Simulation summary

low-density amorphous InGaZnO₄ (5.53 g/cm³), O atom (bonded to 2 Ga and 1 Zn; 3.29 Å from the defect) at an O vacancy holding one H (charge -1; as H on metal; the missing O was bonded to 1 In, 1 Ga and 1 Zn; nearest metals Ga at 1.8 Å, Zn at 1.9 Å, In at 2.6 Å, Ga at 2.8 Å and Ga at 3.4 Å); DFT (r2SCAN) (remark: such values missed their lab check; a learned potential made the glass; metals trap two of the electrons, and in HSE06 such forms are almost never as stable as charge +1); oxygen-17 quadrupolar coupling C_Q -4.75 MHz; EFG asymmetry parameter η 0.85